DFT results

Task: estimate the r2SCAN+D3(BJ) result for iodine substituting for bromine in monoclinic ThBrCl (space group #11) (1/8 substitution).
Answer: lattice constant a 6.304 Å, lattice constant b 3.650 Å, lattice constant c 7.463 Å, mean distance from the doped site to its 3 nearest neighbours 3.188 Å and change in volume per atom 2.178 %